Computed values

[DD-RSH-CAM] Ga3AlP4 (P-43m), Rh on Ga's site, an ordered alloy: nearest-neighbour distance d_NN of Rh (neighbour: P), charge +2 = 2.25 Å, off-centre displacement of the Rh atom at charge +2 = 0.02 Å, nearest-neighbour distance d_NN of Rh (neighbour: P), charge +1 = 2.27 Å, off-centre displacement of the Rh atom at charge +1 = 0.10 Å, nearest-neighbour distance d_NN of Rh (neighbour: P), charge 0 = 2.28 Å, off-centre displacement of the Rh atom at charge 0 = 0.29 Å